Compound & Case & Method & Remark & O 1s binding energy (referenced to the vacuum level of the adsorbate-free surface, calibrated to one measured line) [eV] & ΔEB(O 1s) relative to the substrate line [eV] \\
\hline
aminated m-HfO₂(001) with 3.8 bridging NH₂/nm² and 3.8 bridging OH/nm² & O atom (bonded to C) of intact adsorbed CO2, adsorbate coverage of 0.95 per nm² & HSE06 ΔSCF on r²SCAN+rVV10 geometries & its lab check passed, but had no case like this; the surface is metastable, as it has a lower form; at best metastable, as a reacted form is lower & 535.66 & 0.96 \\